Computed values

A neutral As interstitial in In4Ga2PAs5 in P1 (36-atom cell, from the pure elements) was studied in PET-MAD-S 1.6 (machine-learned potential), where its formation energy equals 2.20 eV. Within DFT-r2SCAN, Cs2HgBr in Cmcm, #63 is found to have a volume of 50.9 Å³ per atom.